First-principles data

compound; case; theory; remark; result
reaction Rh(cod)(Cp)* + O* → Rh(cyclo[CCH2CH2CHCHCH2CH2CH])(Cp)* + OH* on Rh(100); cod: 1,5-cyclooctadiene; harmonic transition-state theory on r2SCAN+rVV10//rev-vdW-DF2; the same calculation in rev-vdW-DF2 missed its lab check on barriers; "log10 of the site-normalized forward rate constant in s⁻¹ at unit coverages, 200 °C -3.4; log10 of the site-normalized forward rate constant in s⁻¹ at unit coverages, 300 °C -0.6; log10 of the site-normalized forward rate constant in s⁻¹ at unit coverages, 400 °C 1.4"
the reaction IrCl3* → IrCl2* + Cl* on Ir(111) precovered with 9.7 O per nm²; 1.03 nm² cell; harmonic transition-state theory on optB88-vdW//rev-vdW-DF2; "the same calculation in rev-vdW-DF2 missed its lab check on clean surfaces' barriers; the layer rearranges into a higher form than its reference, and a lower one may exist; the search may have missed a lower arrangement of the layer; may be too fast, as any rise to the separated fragments isn't counted"; "log10(k_f/s⁻¹) at 200 °C 8.5; log10(k_f/s⁻¹) at 300 °C 9.4; log10(k_f/s⁻¹) at 400 °C 10.0; decadic logarithm of the reactive sticking coefficient at 300 °C in the absence of blocking by the layer 0.0"
CH3OH* → CH2OH* + H* on Ru(10-15) already carrying 8.9 × 10¹⁴ CO/cm²; slab cell with a surface area of 1.35 nm²; harmonic transition-state theory on optB88-vdW//rev-vdW-DF2; "the same calculation in rev-vdW-DF2 missed its lab check on clean surfaces' barriers; the barrier may be too high, as the path starts above the reactants' lowest state; the layer rearranges into a higher form than its reference, and a lower one may exist; the search may have missed a lower arrangement of the layer"; "log10(k_f/s⁻¹) at 200 °C 4.5; log10(k_f/s⁻¹) at 300 °C 5.9; log10(k_f/s⁻¹) at 400 °C 7.0; log10 of the backward rate constant in site⁻¹ s⁻¹ at 300 °C and unit coverages 8.7"